Simulation summary

At the r2SCAN level, Bi2VAlO6 [P4/mmm] shows a calculated density of 8.769 g/cm3, an average nearest-neighbor distance of 2.044 angstrom, a lattice parameter a of 5.454 angstrom, a c-axis lattice parameter of 3.768 angstrom and an average V-site bond length (6 nearest neighbors) of 1.946 angstrom.
At the LDA level, Cu2Pt3Ba [P6/mmm] (uniaxial [0001] strain of +2.4%, laterally clamped) shows a D(E) averaged from about 0.2 eV below to about 0.2 eV above EF of 0.454 states/eV per atom, a strain-induced change in total energy of 7.438 meV/atom and a uniaxial tensile stress (negative in compression) of 5.942 GPa.